DFT results

Q: What does DFT-PBEsol give for Ru3PtAl4 in Pmmm (remark: without LO-TO splitting)?
A: The highest phonon wavenumber at q = 0 (without LO–TO splitting) is 355 cm-1.

Q: What does DFT-r2SCAN give for TlSe-type In0.5Ga0.5Se (+2.4% (001) biaxial strain)?
A: The lattice strain perpendicular to the (001) planes is -0.837 %.

Q: What does DFT-r2SCAN give for MnSTe in #216?
A: The crystal density is 6.147 g/cm3, the mean distance to the closest neighbouring atom is 2.355 Å, the lattice constant a is 9.752 Å and the average distance from the Mn site to its 3 nearest neighbors is 2.176 Å.

Q: What does DFT-r2SCAN give for Ruddlesden–Popper Sr4Cr3O10 (remark: not the ground state)?
A: The near-EF spin polarization is 99.87 %.

Q: What does r2SCAN+D3(BJ)-ATM give for C12H8O4S4 in C2221 (+2.4% biaxial strain in the (001) plane)?
A: The average electron effective mass is 2.02 mₑ.

Task: estimate the DFT-PBEsol result for VNiAs in #62.
Answer: heat of formation -0.47 eV per atom

Q: What does PET-OMat-S (machine-learned potential) give for Zr2IrPt3Si4 in #115?
A: The V/N is 16.2 Å3/atom.

Task: estimate the mBEEF result for RhCo3Ni2Pt6 in #139.
Answer: density of states within about 0.4 eV of the Fermi energy 0.853 states/eV per atom, near-EF spin polarization -33.34 % and maximum local spin moment 2.193 μB

Q: What does DD-PBE0 give for ordered Ga0.2In0.6Al0.2N in #44?
A: The calculated Eg^dir is 1.309 eV.

Task: estimate the BEEF-vdW result for Ba2AuS2Br in #166.
Answer: average electron effective mass 0.66 mₑ

Q: What does MACE-MPA-0+D3(BJ) (machine-learned potential) give for Li14Mn2O9 in #147 (+2% (0001) biaxial strain)?
A: The energy difference ΔE with respect to the unstrained lattice is 3.282 meV per atom and the ⟨σ∥⟩ (tension positive) is 2.691 GPa.

Q: What does HSEsol give for skippenite (Bi2Se2Te) in R-3m (+3.6% uniaxial strain along [0001], other dimensions held)?
A: The absorption edge at α = 10 μm⁻¹ is 1.833 eV, the optical reflectance for 589 nm light is 54.41 %, the refractive index at a wavelength of 589 nm is 6.076, the 589 nm extinction coefficient is 1.800, the refractive index at a wavelength of 193 nm is 0.933 and the 193 nm extinction coefficient is 1.487.

Task: estimate the DFT-PBEsol result for Ir3Ni3Ge2Si2 in #8.
Answer: density of states within about 0.2 eV of the Fermi energy 0.586 states/eV per atom

Q: What does LDA+SOC give for ScP in #225 (in the unit cell of GaP)?
A: The density of states within about 0.2 eV of the Fermi energy is 0.137 states/eV per atom.

Q: What does SCAN+rVV10 give for ordered CsCaAs0.5Sb0.5 in #99 (remark: doubtful: it includes the strain energy of another functional's geometry)?
A: The heat of formation is -0.98 eV per atom.

Q: What does r2SCAN+D3(BJ)-ATM give for H8NC3Cl in #14 ([010] axis strained uniaxially by -1.2%)?
A: The direction-averaged hole mass mh (harmonic mean) is 3.062 mₑ, the energy difference ΔE with respect to the unstrained lattice is 0.027 meV per atom and the uniaxial normal stress (compression negative) is -0.175 GPa.